Computed values

With r2SCAN, we obtain for half-Heusler IrTiAs a density of 10.18 g/cm³, an energy above competing phases of -85 meV/atom and a cohesive energy of 5.86 eV/atom.
Calculations on ZrP2O6 (R-3) with r2SCAN yield a density of 3.00 g/cm³ and an energy above competing phases of 23 meV/atom.
Calculations on DyOBr (P4/nmm, no. 129) with r2SCAN+D4 yield a density of 7.05 g/cm³ and an energy above competing phases of -109 meV/atom.
Calculations on PdGeS (Pca2_1, no. 29) with r2SCAN yield a density of 6.77 g/cm³, an energy above competing phases of -29 meV/atom and a cohesive energy of 4.14 eV/atom.
Calculations on Li3Mo2Al5 (P4/mmm) with PBE yield a density of 3.78 g/cm³, an energy above competing phases of 149 meV/atom, a cohesive energy of 3.56 eV/atom and a states at Fermi level of 0.52 per eV per atom.
Calculations on ScGeS3 (P-31m, no. 162) with r2SCAN+rVV10 yield a density of 3.23 g/cm³, an energy above competing phases of 56 meV/atom and a cohesive energy of 4.73 eV/atom.
Calculations on BiLaLiAs (P4/nmm, no. 129) with PBEsol yield a density of 7.41 g/cm³ and a states at Fermi level of 0.13 per eV per atom.
Calculations on W2BaLi2O8 (P-3, no. 147) with r2SCAN yield a density of 4.76 g/cm³, an energy above competing phases of 44 meV/atom and a cohesive energy of 5.96 eV/atom.
With r2SCAN, we obtain for Hg2Li2GeTe5 (P1, no. 1) a density of 5.78 g/cm³, an energy above competing phases of 13 meV/atom and a cohesive energy of 2.38 eV/atom.
Calculations on C49 titanium disilicide with r2SCAN yield a density of 4.07 g/cm³, an energy above competing phases of -16 meV/atom, a cohesive energy of 5.22 eV/atom and a states at Fermi level of 0.24 per eV per atom. Experiment gives it a density of 3.9 g/cm³ (C49).
With r2SCAN+rVV10, we obtain for BiPbTlF6 (P3m1, no. 156) a density of 7.56 g/cm³, an energy above competing phases of 63 meV/atom and a cohesive energy of 3.91 eV/atom.
With PBE, we obtain for LiMg2In (I4/mmm) a density of 3.29 g/cm³, an energy above competing phases of 11 meV/atom, a cohesive energy of 1.88 eV/atom and a states at Fermi level of 0.37 per eV per atom.
Calculations on Tl3SI (P4mm, no. 99) with r2SCAN yield a density of 6.89 g/cm³, an energy above competing phases of 160 meV/atom and a cohesive energy of 2.51 eV/atom.
Calculations on Zr(HPO3)2 (P-3m1) with vdW-DF3-opt2 yield a density of 3.00 g/cm³ and an energy above competing phases of -18 meV/atom.
With PBEsol, we obtain for BaSmO4B (P-6m2, no. 187) a density of 5.90 g/cm³.
Calculations on TaCuO3 (R-3c, no. 167) with r2SCAN+rVV10 yield a density of 8.90 g/cm³, an energy above competing phases of 74 meV/atom and a cohesive energy of 6.48 eV/atom.
Calculations on Cu3CaK2Sb3 (P6_3/mcm, no. 193) with r2SCAN yield a density of 4.61 g/cm³, an energy above competing phases of 110 meV/atom, a cohesive energy of 2.98 eV/atom and a states at Fermi level of 0.34 per eV per atom.
Calculations on NbNaO2 (P-6m2, no. 187) with r2SCAN+rVV10 yield a density of 5.66 g/cm³, an energy above competing phases of 14 meV/atom and a cohesive energy of 5.90 eV/atom.
With r2SCAN, we obtain for Ir2PrB2 (Fddd, no. 70) a density of 12.00 g/cm³, an energy above competing phases of -67 meV/atom and a states at Fermi level of 0.41 per eV per atom.
With r2SCAN+rVV10, we obtain for Pb2TlS2Cl (Cmme, no. 67) a density of 7.15 g/cm³ and a cohesive energy of 3.49 eV/atom.
With rev-vdW-DF2, we obtain for In2PH4I3 (P3m1, no. 156) a density of 4.37 g/cm³ and an energy above competing phases of 40 meV/atom.
Calculations on CdSm2Ge2 (P4/mbm, no. 127) with r2SCAN yield a density of 7.88 g/cm³, an energy above competing phases of -48 meV/atom and a states at Fermi level of 0.30 per eV per atom.
With r2SCAN, we obtain for GaErCa (Pnma, no. 62) a density of 5.71 g/cm³, an energy above competing phases of 23 meV/atom and a states at Fermi level of 0.01 per eV per atom.
With r2SCAN, we obtain for NbZr3N4 (R-3m, no. 166) a density of 7.50 g/cm³ and a states at Fermi level of 0.385 per eV per atom.
With rev-vdW-DF2, we obtain for ordered K0.75Na0.25H (Pm-3m, no. 221) a density of 1.47 g/cm³ and an energy above competing phases of 35 meV/atom.
With r2SCAN+rVV10, we obtain for Ni2Cs3P2 (C2/m, no. 12) a density of 4.90 g/cm³, a cohesive energy of 3.20 eV/atom and a states at Fermi level of 0.382 per eV per atom.
With r2SCAN+rVV10, we obtain for AlReSi (I4mm, no. 107) a density of 9.98 g/cm³ and a cohesive energy of 5.97 eV/atom.
With r2SCAN, we obtain for NiNa2Se2 (Cmc2_1, no. 36) a density of 4.11 g/cm³, an energy above competing phases of 14 meV/atom and a cohesive energy of 3.25 eV/atom.
With r2SCAN+rVV10, we obtain for ZrRhSb (F-43m) a density of 8.48 g/cm³, an energy above competing phases of -296 meV/atom and a cohesive energy of 6.00 eV/atom.
Calculations on SnOsPa (P-62m, no. 189) with r2SCAN yield a density of 14.13 g/cm³, an energy above competing phases of -107 meV/atom, a cohesive energy of 6.29 eV/atom and a states at Fermi level of 0.35 per eV per atom.
With r2SCAN, we obtain for SrPtIr2O6 (Cmmm) a density of 10.40 g/cm³, a cohesive energy of 5.18 eV/atom and a states at Fermi level of 0.533 per eV per atom.
Calculations on Al6AuDy2Si4 (R-3m, no. 166) with r2SCAN yield a density of 5.22 g/cm³, an energy above competing phases of -2 meV/atom and a states at Fermi level of 0.21 per eV per atom.